Calculated properties

crystal & system & functional & remark & ¹⁷O quadrupolar coupling constant C_Q [MHz] \\
\hline
amorphous phase of InGaZnO$_4$ (3 K/ps quench) & O atom (bonded to 1 In and 2 Ga; 3.65 Å from the defect) at interstitial H (charge +1; as a hydroxyl; nearest metals In at 2.6 Å, Zn at 2.6 Å, In at 2.6 Å, Ga at 2.7 Å and Zn at 2.9 Å) & HSE06 on r²SCAN geometries & such values missed their lab check; a learned potential made the glass; includes a lasting rearrangement of the glass & 5.14 \\
amorphous In-Ga-Zn-O (In:Ga:Zn = 1:3:2) & O atom (bonded to 3 Ga; 2.69 Å from the defect) at an O vacancy (charge 0; the missing O was bonded to 3 Ga; nearest metals Ga at 1.4 Å, Ga at 1.7 Å, Ga at 2.1 Å, Ga at 3.5 Å and Ga at 3.5 Å) & HSE06 on r²SCAN geometries & such values missed their lab check; a learned potential made the glass & 5.00 \\